Computed values

1T'-tantalum ditelluride
functional: TM
N(E) within ~0.4 eV of EF: 0.401 states/eV per atom

NbMoB2 in Amm2
functional: DFT (PBEsol)
N(E) within ~0.4 eV of EF: 0.374 states/eV per atom

tetragonal ScIrCoB2 in No. 119
functional: r2SCAN meta-GGA
N(E) within ~0.4 eV of EF: 0.435 states/eV per atom

Ti4Rh5Cu in P4/mmm, neutral Rh vacancy (site 1 of 3), 40-atom cell
functional: r2SCAN+SOC
N(E) within ~0.4 eV of EF: 0.704 states/eV per atom

tetragonal Ta2Nb2Mn in No. 139
functional: optB88-vdW
N(E) within ~0.4 eV of EF: 0.846 states/eV per atom

δ-Pd2Al3, Ag_Pd, 5.56% Ag-doped
functional: DFT (PBEsol)
N(E) within ~0.4 eV of EF: 0.237 states/eV per atom

rhombohedral Ag6Al in No. 148
functional: WC
N(E) within ~0.4 eV of EF: 0.288 states/eV per atom

orthorhombic Sc5Ge3 in No. 69, Mn_Sc (14-fold site), 1 out of 20
functional: DFT (PBEsol)
N(E) within ~0.4 eV of EF: 1.107 states/eV per atom
spin polarization ratio near the Fermi energy: -6.74 %
total spin magnetic moment of the cell: 2.874 μB
max. atomic spin moment ms: 2.975 μB